Computed values

Within HSE06-D3(BJ)//r2SCAN+rVV10, the etch step (*O)3Si(OH) + HF(g) + H2O(g) → (*O)2SiF(OH) + *OH + H2O(g) (HF breaking the Si-O back bond, with H2O as the proton's relay) on SiO₂ (amorphous, free surface OH: 1.4 nm⁻²) (at the Si atom initially coordinated to four O atoms at 1.62, 1.63, 1.65 and 1.66 Å, breaking the 1.66 Å bond, 1.45 nm² supercell) (remark: one patch of a glass that a learned potential made; one site of one small amorphous model; the surface is metastable, as it has a lower form) is found to have a calculated gap of the thin slab with its surface states (before the step) of 6.90 eV, a highest occupied level of the slab (before the step, relative to vacuum) of -8.95 eV, a lowest unoccupied level of the slab (before the step, relative to vacuum) of -2.05 eV and a calculated gap of the thin slab with its surface states (at the transition state) of 6.75 eV.
Within HSE06-D3(BJ)//r2SCAN+rVV10, the etch step (*Si)2(*SiH)SiH + I(g) → (*Si)2(*SiH)Si• + HI(g) (I• taking H) on H-terminated Si(100)-(2×1) (one H per dimer atom) (simulation cell of 1.18 nm²) (remark: its electronic state is in doubt; its k-points omit Γ, so the gap may be too wide; the saddle covers only part of the step) is found to have a calculated gap of the thin slab with its surface states (at the transition state) of 0.55 eV.